Sr₂ScS₃ (space group No. 164)
functional: r²SCAN
lightness in the CIE L*a*b* color space: 30
a* (CIELAB colour): 14
CIE 1976 b* coordinate: -19
CIE 1976 a,b chroma: 23

Ba₈PtIn₂ (space group No. 12)
functional: r²SCAN
avg. Bader vol. (Ba): 48.3 Å³
avg. Bader vol. (Pt): 45.8 Å³
avg. Bader vol. (In): 68.2 Å³

Tl₂HgMnBr₆ (space group No. 2)
functional: r²SCAN+U+rVV10 shifted to the HSE06 gap
refractive index n (λ → ∞): 2.19
electronic contribution to the dielectric constant: 4.79
index of refraction at 589 nm: 2.34
Δn (long-wavelength limit): 0.105
birefringence at 589 nm: 0.116
direct absorption onset at α = 1 μm⁻¹: 2.60 eV

RbLiOsCl6 (space group P312), 189Os Mössbauer spectrum
functional: r²SCAN+rVV10
δ(Os) relative to the ¹⁸⁹Ir source: 1.00 mm/s